DFT results

r²SCAN run on amorphous In-Ga-Zn-O (In:Ga:Zn = 1:1:2), 12 O atoms (those within 4 Å of the defect) at interstitial H (charge -1; as H on metal; nearest metals Zn at 1.6 Å, Ga at 1.8 Å, Zn at 2.9 Å, Ga at 3.0 Å and Ga at 3.3 Å) (remark: not checked against measurements; a learned potential made the glass; usually not the lowest form at this charge; includes a lasting rearrangement of the glass; without the cell's charged background, about 0.2 eV higher per unit of positive charge) finished: mean initial-state O 1s binding-energy shift (relative to the same atoms without the defect) = -0.42 eV
r²SCAN run on In-Zn-O in the amorphous phase (In:Zn at. ratio 2:1), 18 O atoms (those within 4 Å of the defect) at an O vacancy with one H 2.8 Å away (charge -1; as H on metal; the missing O was bonded to 3 In; the metals nearest to the vacant site are In at 1.4 Å, Zn at 2.0 Å, Zn at 2.4 Å, In at 2.5 Å and Zn at 3.2 Å) (remark: not checked against measurements; a learned potential made the glass; the structure isn't a minimum in HSE06; it may ionize in a larger cell; metals trap two of the electrons, and in HSE06 such forms are almost never as stable as charge +1; without the cell's charged background, about 0.2 eV higher per unit of positive charge) finished: mean initial-state O 1s binding-energy shift (relative to the same atoms without the defect) = -0.04 eV
r²SCAN run on amorphous In-Ga-Zn-O (In:Ga:Zn = 3:1:2), 12 O atoms (those within 4 Å of the defect) at interstitial H (charge -1; as H on metal; nearest metals In at 1.9 Å, In at 2.0 Å, Zn at 2.3 Å, Zn at 2.8 Å and In at 3.2 Å) (remark: not checked against measurements; a learned potential made the glass; usually not the lowest form at this charge; without the cell's charged background, about 0.2 eV higher per unit of positive charge) finished: mean initial-state O 1s binding-energy shift (relative to the same atoms without the defect) = -0.22 eV
r²SCAN run on amorphous In-Ga-Zn-O (In:Ga:Zn = 1:3:2), 10 non-hydroxyl O atoms (those within 4 Å of the defect) at interstitial H (charge +1; as a hydroxyl; nearest metals Ga at 2.4 Å, In at 2.5 Å, In at 2.5 Å, Zn at 2.7 Å and Ga at 2.9 Å) (remark: not checked against measurements; a learned potential made the glass; without the cell's charged background, about 0.2 eV higher per unit of positive charge) finished: mean initial-state O 1s binding-energy shift (relative to the same atoms without the defect) = 0.13 eV